Computed values

formula; symmetry; system; measured; theory; remark; net spin moment [Bohr magnetons per atom]
(110)-oriented CrO4V-III surface; -; 9.2 Å thick; -; DFT (PBE); -; 0.50
Cu2Sb-type AsFe2; -; -; -; DFT (PBE); -; 1.11
TiRuO4; Cmmm; -; -; revPBE; -; 0.20
Au3Pd2; -; (100) slab, film thickness ~8 Å, {211}-oriented with respect to the parent cubic axes, Co in place of the outermost Pd; -; DFT (PBEsol); -; 0.41
(010)-oriented FeSb2 surface; Pnnm, #58; 9.8 Å thick; -; DFT (PBE); -; 0.49
MnNiSeTe; P3m1; -; -; DFT (PBE); doubtful; 0.80
Cr2TaNbSe8; Pm; -; -; DFT-LDA; -; 0.40
(100)-oriented AsLaMn surface; P4/nmm, #129; 10.0 Å thick; -; DFT (PBEsol); -; 0.58
(10-10)-oriented CrN3Ti2 surface; P-3m1, #164; 5.1 Å thick; -; DFT-LDA; -; 0.12
(11-20)-oriented NiPd surface; R-3m, #166; 5.4 Å thick; -; DFT (PBEsol); -; 0.57
(110)-oriented fcc Ni surface; -; 14.7 Å thick; -; DFT-LDA; doubtful; 0.63
(11-20)-oriented AsCr2Sb surface; P-6m2, #187; 5.7 Å thick; -; BLYP; -; 1.48
(110)-oriented CsCl-type FeRh surface; -; 10.6 Å thick; -; DFT (PBEsol); -; 2.12
NbSe4V; P2/m, #10; ultrathin sheet, number of layers: 1; -; vdW-DF-cx; -; 0.20
BrFe2P; P4mm, #99; ultrathin sheet, 3-layer slab; -; PBE+D3(BJ); -; 1.15
Se8Ta2TiV; C2/m, #12; -; -; r2SCAN meta-GGA; -; 0.22
YCrO3; Pnma; (100) surface, 5.5 Å film; -; DFT (PBEsol); not the ground state; 0.60
(110)-oriented Fe5Ni4Pt surface; Pmmm, #47; 4.2 Å thick; -; DFT (PBE); -; 1.76
BMn; -; (001) slab, about 8 Å thick, with iron in place of the outermost manganese; -; r2SCAN meta-GGA; -; 1.13
ferrite (Fe); -; (001) face, 4.3 Å thick; -; PBE+rVV10L; -; 2.79
Co; Cmcm, #63; -; Co (P63/mmc): saturation moment per atom 1.7 μB (bulk); DFT (PBE); -; 1.60
RhCo; C2/m; -; -; DFT (PBEsol); -; 1.07
Fe2NiSe3; P21/m, #11; -; -; rev-vdW-DF2; doubtful; 0.08
NiPt; -; (110) film, about 8 Å thick ({100} on the underlying cubic axes); -; DFT-LDA; -; 0.41